Crystal, Space group, Functional, Result
RbCuZnF₆, Imma, r²SCAN shifted to the HSE06 gap, n(0) 1.68; high-frequency relative permittivity 2.83; refractive index n (λ = 589 nm) 1.79; zero-frequency electronic birefringence Δn(0) 0.024; birefringence at 589 nm 0.024; photon energy at which the direct absorption coefficient reaches 1 μm⁻¹ 2.76 eV
Sr₂CdSnCl₈, P2/m, r²SCAN+rVV10 shifted to the HSE06 gap, n(0) 1.82; high-frequency relative permittivity 3.30; refractive index n (λ = 589 nm) 1.86; zero-frequency electronic birefringence Δn(0) 0.069; birefringence at 589 nm 0.074; Vd 25